Calculated properties

1. HgHfCl6 [#148]: HSE theoretical smallest direct gap 3.41 eV, theoretical E_gap with SO coupling 3.40 eV, theoretical direct band gap with SOC 3.40 eV